Simulation summary

Ir2Mg2MnPdTi2 [P-4m2, no. 115] was studied in PET-OMat-S (machine-learned potential), where its lowest ω_opt(Γ) (< 0 if imaginary) equals 102.0 cm-1.

Within PET-MAD-S 1.6 (machine-learned potential), Cu2ZnSnSe2Te2 [C2] is found to have a lowest ω_opt(Γ) (< 0 if imaginary) of 58.45 cm-1.